DFT results

Calculations on Co$_{4}$Al$_{3}$Ge (Pmmm) with r²SCAN yield a ρλ product along the least favorable axis of 20.4 ×10⁻¹⁶ Ω m².